Calculated properties

We ran BEEF-vdW on tetragonal Zr₄Ir in I4/m (species: H2, start: crystal) (remark: the crystal is unstable) and found that its exothermicity of the H₂ uptake reaction is 1.60 eV per molecule.
When Zr2ReIn in Fm-3m is calculated with DFT-r2SCAN (remark: the crystal is unstable), the exothermicity of the H₂ uptake reaction is 7.97 eV per molecule.
When tetragonal Zr₄CuGa in I422 is calculated with DFT-r2SCAN (remark: the crystal is unstable), the exothermicity of the H₂ uptake reaction is 1.92 eV per molecule.
We ran DFT-r2SCAN on Mn5Si3-type Zr₅Si₃ in P6₃/mcm (remark: the crystal is unstable) and found that its exothermicity of the H₂ uptake reaction is 2.10 eV per molecule.
We ran DFT-r2SCAN on hexagonal Zr₇Ir₃ in P6₃mc (remark: the crystal is unstable) and found that its exothermicity of the H₂ uptake reaction is 2.52 eV per molecule.
When L12 ZrIr₃ in Pm3̄m is calculated with DFT-r2SCAN, the exothermicity of the H₂ uptake reaction is 0.00 eV per molecule and the H₂ mass uptake (step 1) is 0.00 %.
We ran DFT-r2SCAN on Zr5Ir3 in P63/mcm (remark: the crystal is unstable) and found that its exothermicity of the H₂ uptake reaction is 1.56 eV per molecule.
When Y3Cu2 in Cmmm is calculated with DFT-r2SCAN (remark: the crystal is unstable), the exothermicity of the H₂ uptake reaction is 2.57 eV per molecule.